We ran r2SCANh on NaBiSe2 (space group R-3m) and found that its theoretical least direct gap is 2.04 eV, its theoretical band gap with spin-orbit coupling is 1.27 eV, its density is 6.05 g/cm³ and its energy above competing phases is -71 meV/atom. Experimentally, NaBiSe2 (NaCl type, disordered cations, Fm-3m) has a density of 6.4 g/cm³ (powder, pycnometer). When Ga₂SnBr₆ (space group No. 146) is calculated with HSE06+D3, the theoretical least direct gap is 3.16 eV, the theoretical band gap with spin-orbit coupling is 3.09 eV, the density is 4.27 g/cm³ and the energy above competing phases is 22 meV/atom.